Simulation summary

According to PBEsol, NdNi4Cu in #65 has a density of 9.089 g/cm³, a mean distance to the nearest neighbour of 2.469 Å, a lattice constant a of 4.822 Å, a lattice constant b of 8.486 Å, a lattice constant c of 3.952 Å and a mean distance from the Cu site to its 8 nearest neighbours of 2.454 Å.